Simulation summary

Formula; Symmetry; Case; Theory; Result
luzonite Ga₃AlAs₄; P4̄3m; I-for-As substitution, chemically ordered alloy; HSE06; "closest iodine–aluminum distance, charge state +2 2.76 Å; distance of the I atom from the lattice site, charge +2 0.01 Å; closest iodine–aluminum distance, charge state 0 2.71 Å; distance of the I atom from the lattice site, charge 0 0.11 Å"
zinc blende AlSb; -; I-for-Sb substitution; DD-RSH-CAM; "closest iodine–aluminum distance, charge state 0 2.86 Å; distance of the I atom from the lattice site, charge 0 0.12 Å; closest iodine–aluminum distance, charge state -2 2.62 Å; distance of the I atom from the lattice site, charge -2 1.55 Å"